First-principles data

r2SCAN meta-GGA predicts that the sulfur–zinc complex (S_{Si}–Zn_{Si}) in diamond cubic Si (minimum-energy configuration at every charge state) has a V_rel (q = +1, E_F = VBM) of 1.1 Å3, a defect relaxation volume in charge state +1 at E_F = E_CBM of -1.8 Å3, a lowest (most negative or least positive) strain derivative of the formation energy among defect orientations, (001) biaxial tension, charge state +1, Fermi level at the valence band maximum of -42 meV/%, a (dE_f/dε_∥)_max over orientations, (001) biaxial strain, tension positive, q = +1, E_F = E_VBM of 9 meV/%, a lowest slope of formation energy vs. tensile strain among defect orientations, uniaxial stress along [110], charge +1, Fermi level at the valence band maximum of -33 meV/% and a maximum strain derivative of the defect formation energy over orientations, uniaxial tension along [110], charge state +1, Fermi level at the VBM of 31 meV/%. r2SCAN meta-GGA gives tin incorporated on the cadmium sublattice (Sn_{Cd}) in zinc blende CdTe (F-43m, no. 216) (minimum-energy configuration at every charge state) (remark: not checked against measurements) a defect relaxation volume for q = 0 of 20.3 Å3, a slope of the defect formation energy versus biaxial strain in the (001) plane (tensile positive) for charge state 0 of -33 meV/% and a dE_f/dε (uniaxial stress ∥ [110], tensile ε > 0, q = 0) of -17 meV/%. r2SCAN meta-GGA gives interstitial hydrogen (H_{i}) diffusion in Ta5N6 (P63/mcm, no. 193) (at the highest-energy transition state for diffusion along [001], H coordinated by 1 N) (remark: the real crystal is probably full of vacancies, unlike this ideal one; rough, from a coarse k-mesh) a relaxation volume of 1.5 Å3. r2SCAN meta-GGA gives the lithium–manganese complex (Li_{Ga}–Mn_{Ga}) in wurtzite GaN (P63mc, no. 186) (minimum-energy configuration at every charge state) (remark: not checked against measurements) a defect relaxation volume for q = 0 of -1.0 Å3, a slope of the defect formation energy versus biaxial strain in the (001) plane (tensile positive) for charge state 0 of 6 meV/%, a strain sensitivity of the defect formation energy under [100] uniaxial tensile stress, signed minimum over orientations (q = 0) of 0 meV/% and a highest slope of formation energy vs. tensile strain among defect orientations, uniaxial stress along [100], charge 0 of 6 meV/%. HSE06 hybrid DFT predicts that the germanium–zirconium complex (Ge_{Al}–Zr_{Al}) in 2H-AlN (minimum-energy configuration at every charge state) (remark: not checked against measurements) has a defect relaxation volume for q = 0 of 14.9 Å3, a slope of the defect formation energy versus biaxial strain in the (001) plane (tensile positive) for charge state 0 of -252 meV/%, a strain sensitivity of the defect formation energy under [100] uniaxial tensile stress, signed minimum over orientations (q = 0) of -104 meV/% and a highest slope of formation energy vs. tensile strain among defect orientations, uniaxial stress along [100], charge 0 of -82 meV/%. HSE06 hybrid DFT gives a zirconium interstitial (Zr_{i}) in hafnon (HfSiO4) (in the lowest-energy configuration along its migration path) (remark: a rival form or path lies close; not checked against measurements) a V_rel (q = +4, E_F = VBM) of 18.6 Å3 and a defect relaxation volume in charge state +4 at E_F = E_CBM of 34.4 Å3. DD-r2SCAN predicts that Ca on Zr's site next to Ge on Zr's site in monoclinic ZrO2 (P21/c) (in its lowest form at each charge) (remark: the pair may not be bound; not checked against measurements) has a V_rel (q = -4, E_F = VBM) of 22.2 Å3, a defect relaxation volume in charge state -4 at E_F = E_CBM of 21.0 Å3, a dE_f/dε_∥ ((001) biaxial strain, tension positive, charge state -4, E_F = E_VBM) of -414 meV/% and a formation energy strain slope, uniaxial tension ∥ [100], q = -4, E_F − E_VBM = 0 of -275 meV/%. HSE06 hybrid DFT predicts that the titanium–vacancy complex (Ti_{Ga}–V_{Ga}) in β-Ga2O3 (minimum-energy configuration at every charge state) (remark: the spin is unsure; not checked against measurements) has a V_rel (q = +1, E_F = VBM) of 0.4 Å3 and a defect relaxation volume in charge state +1 at E_F = E_CBM of 7.9 Å3. HSE06 hybrid DFT gives a beryllium interstitial (Be_{i}) in cubic GaAs (in the lowest-energy configuration along its migration path) (remark: the same calculation in r2SCAN missed its lab check) a V_rel (q = +2, E_F = VBM) of 10.9 Å3 and a defect relaxation volume in charge state +2 at E_F = E_CBM of 48.4 Å3. r2SCAN meta-GGA gives the calcium–calcium complex (Ca_{Y}–Ca_{Y}) in bixbyite Y2O3 (minimum-energy configuration at every charge state) (remark: the pair may not be bound; not checked against measurements) a V_rel (q = -2, E_F = VBM) of 6.6 Å3, a defect relaxation volume in charge state -2 at E_F = E_CBM of -2.1 Å3, a lowest (most negative or least positive) strain derivative of the formation energy among defect orientations, (001) biaxial tension, charge state -2, Fermi level at the valence band maximum of -64 meV/%, a (dE_f/dε_∥)_max over orientations, (001) biaxial strain, tension positive, q = -2, E_F = E_VBM of -59 meV/%, a lowest slope of formation energy vs. tensile strain among defect orientations, uniaxial stress along [110], charge -2, Fermi level at the valence band maximum of -30 meV/% and a maximum strain derivative of the defect formation energy over orientations, uniaxial tension along [110], charge state -2, Fermi level at the VBM of -19 meV/%. DD-r2SCAN predicts that the carbon–yttrium complex (C_{O}–Y_{Al}) in sapphire (Al2O3) (minimum-energy configuration at every charge state) (remark: not checked against measurements) has a defect relaxation volume for q = 0 of 18.0 Å3. HSE06 hybrid DFT predicts that Mn on Al's site in rhombohedral LaAlO3 (R-3c) (in its lowest form at each charge) (remark: rough, as the host's stress is far from linear; not checked against measurements) has a defect relaxation volume for q = 0 of 6.2 Å3. r2SCAN meta-GGA predicts that the tin–copper complex (Sn_{Si}–Cu_{i}) in low quartz (SiO2) (minimum-energy configuration at every charge state) (remark: not checked against measurements) has a V_rel (q = +1, E_F = VBM) of 22.4 Å3, a defect relaxation volume in charge state +1 at E_F = E_CBM of 37.3 Å3, a dE_f/dε_∥ ((001) biaxial strain, tension positive, charge state +1, E_F = E_VBM) of -105 meV/%, a lowest slope of formation energy vs. tensile strain among defect orientations, uniaxial stress along [100], charge +1, Fermi level at the valence band maximum of -86 meV/% and a maximum strain derivative of the defect formation energy over orientations, uniaxial tension along [100], charge state +1, Fermi level at the VBM of 4 meV/%. r2SCAN meta-GGA gives Ge on Si's site next to a vacancy of C in 4H-SiC (P63mc) (in its lowest form at each charge) (remark: not checked against measurements) a V_rel (q = +1, E_F = VBM) of 1.4 Å3, a defect relaxation volume in charge state +1 at E_F = E_CBM of 1.8 Å3, a dE_f/dε_∥ ((001) biaxial strain, tension positive, charge state +1, E_F = E_VBM) of -47 meV/%, a lowest slope of formation energy vs. tensile strain among defect orientations, uniaxial stress along [100], charge +1, Fermi level at the valence band maximum of -35 meV/% and a maximum strain derivative of the defect formation energy over orientations, uniaxial tension along [100], charge state +1, Fermi level at the VBM of 14 meV/%. DD-r2SCAN gives the boron–carbon complex (B_{Si}–C_{N}) in sinoite (Si2N2O) (minimum-energy configuration at every charge state) (remark: not checked against measurements) a defect relaxation volume for q = 0 of -9.6 Å3, a slope of the defect formation energy versus biaxial strain in the (001) plane (tensile positive) for charge state 0 of 229 meV/% and a dE_f/dε (uniaxial stress ∥ [100], tensile ε > 0, q = 0) of 160 meV/%. DD-r2SCAN predicts that the phosphorus–titanium complex (P_{Si}–Ti_{Si}) in beta-Si3N4 (P63/m, no. 176) (minimum-energy configuration at every charge state) (remark: not checked against measurements) has a V_rel (q = -2, E_F = VBM) of 11.3 Å3 and a defect relaxation volume in charge state -2 at E_F = E_CBM of 6.8 Å3.